Computed values

gaseous tBuNHNH2⁺, doublet, cation of: tert-butylhydrazine by ωB97X-D3(BJ) => Hirshfeld charge on each CH3 group 0.10 e, Hirshfeld atomic charge of the C with no bonds to H 0.05 e, Hirshfeld charge of the NH group 0.25 e, Hirshfeld charge of the NH2 group 0.40 e, lowest integrated Hirshfeld spin density on a single CH3 group 0.01, max. Hirshfeld spin population per CH3 group 0.04
gaseous tBuCOOH, name: pivalic acid by ωB97X-D3(BJ) => Hirshfeld charge on each CH3 group 0.02 e, minimum q_Hirshfeld over C atoms not bonded to H -0.01 e, highest Hirshfeld atomic charge of any C without C–H bonds 0.21 e, Hirshfeld charge of the OH group 0.01 e, Hirshfeld atomic charge of the O with no bonds to H -0.29 e
gaseous Me2SO2⁺, doublet, cation of: dimethyl sulfone by ωB97X-D3(BJ) => Hirshfeld charge on each CH3 group 0.30 e, q_Hirshfeld(S) 0.58 e, lowest Hirshfeld (stockholder) charge at any one oxygen centre -0.20 e, maximum Hirshfeld partial charge among the O atoms 0.03 e, Hirshfeld spin population ρs of each CH3 group 0.07, Hirshfeld spin on S 0.07
gaseous iPr⁻, singlet, anion of: isopropyl radical by ωB97X-D3(BJ) (remark: more diffuse functions might bind the anion more; the ion is at best metastable) => Hirshfeld charge on each CH3 group -0.25 e, Hirshfeld charge of the CH group -0.50 e
gaseous tmeda⁺, doublet, cation of: tetramethylethylenediamine by ωB97X-D3(BJ) => Hirshfeld charge on each CH3 group 0.19 e, Hirshfeld charge per N atom -0.03 e, Hirshfeld charge on each CH2 group 0.16 e, Hirshfeld spin population ρs of each CH3 group 0.05, Hirshfeld spin population on each N atom 0.30, Hirshfeld spin population ρs of each CH2 group 0.11
gaseous Htriaz, name: 1,3-diisopropyltriazene by ωB97X-D3(BJ) => Hirshfeld charge on each CH3 group 0.01 e, minimum Hirshfeld group charge q(CH) 0.04 e, most positive CH group charge (Hirshfeld) 0.06 e, minimum q_Hirshfeld over N atoms not bonded to H -0.13 e, highest Hirshfeld atomic charge of any N without N–H bonds -0.06 e, Hirshfeld charge of the NH group 0.03 e
gaseous Et2S⁺, doublet, cation of: diethyl sulfide by ωB97X-D3(BJ) => Hirshfeld charge on each CH3 group 0.13 e, Hirshfeld charge on each CH2 group 0.15 e, q_Hirshfeld(S) 0.44 e, Hirshfeld spin population ρs of each CH3 group 0.00, Hirshfeld spin population ρs of each CH2 group 0.10, Hirshfeld spin on S 0.80
gaseous NtBu, name: tert-butylnitrene by ωB97X-D3(BJ) => Hirshfeld charge on each CH3 group 0.04 e, Hirshfeld atomic charge of the C with no bonds to H 0.01 e, q_Hirshfeld(N) -0.11 e, Hirshfeld spin population ρs of each CH3 group 0.07, Hirshfeld Nα − Nβ for the C atom bearing no H 0.10, Hirshfeld spin on N 1.69
gaseous tBu, name: tert-butyl radical by ωB97X-D3(BJ) => Hirshfeld charge on each CH3 group 0.01 e, Hirshfeld atomic charge of the C with no bonds to H -0.02 e, Hirshfeld spin population ρs of each CH3 group 0.12, Hirshfeld Nα − Nβ for the C atom bearing no H 0.65
gaseous CH3CHFCH3, name: 2-fluoropropane by ωB97X-D3(BJ) => Hirshfeld charge on each CH3 group 0.03 e, Hirshfeld charge of the CH group 0.07 e, q_Hirshfeld(F) -0.12 e
gaseous C2H6⁺, doublet, cation of: ethane by ωB97X-D3(BJ) => Hirshfeld charge on each CH3 group 0.50 e, Hirshfeld spin population ρs of each CH3 group 0.50
gaseous NEt3, name: triethylamine by ωB97X-D3(BJ) => Hirshfeld charge on each CH3 group 0.01 e, minimum Hirshfeld group charge q(CH2) 0.04 e, most positive CH2 group charge (Hirshfeld) 0.06 e, q_Hirshfeld(N) -0.16 e
gaseous iPrCp⁻, singlet, anion of: isopropylcyclopentadienyl radical by ωB97X-D3(BJ) => Hirshfeld charge on each CH3 group -0.04 e, minimum Hirshfeld group charge q(CH) -0.20 e, most positive CH group charge (Hirshfeld) -0.04 e, Hirshfeld atomic charge of the C with no bonds to H -0.14 e